Calculated properties

Task: estimate the LAK on r²SCAN geometries result for an In atom (bonded to 6 O at 2.02 to 2.62 Å) in amorphous In-Zn oxide (In:Zn = 5:1) (defect-free, quenched sample 3) (remark: such values missed their lab check, which had only other elements; a learned potential made the glass).
Answer: quadrupole coupling C_Q of ¹¹⁵In -338 MHz

Q: What does rev-vdW-DF2 on r²SCAN+rVV10 geometries give for one boron atom on suspended defect-free monolayer 1H-MoS2 (in its as-landed position) (remark: bonds of the sheet break open)?
A: The net spin moment is 1 μB.

Q: What does LC-ωPBE-D3(BJ)/SMD//B3LYP-D4 give for the aqueous cleavage of the Si-O bond of Si(OSiH3)F2-OSiH3 (a cluster model of SiO2) by acid hydrolysis with H3O⁺ (4 further explicit waters, etchant at 1 mol/L, associative path) (remark: this method missed its lab check; probably too high, as the hydronium must stay beside the bond)?
A: The Gibbs energy of the product complex relative to the separated reactants (25 °C) is 43.4 kJ/mol.

Task: estimate the HISS result for a nitrogen-for-oxygen substitution (N(O)) in zircon (ZrSiO4) (total magnetization (μB): 1 for q = 0, 0 for q = -1) (remark: such values missed their lab check).
Answer: emission width at 0 K (electron capture at charge 0) 0.63 eV and emission width at 0 K (hole capture at charge -1) 0.66 eV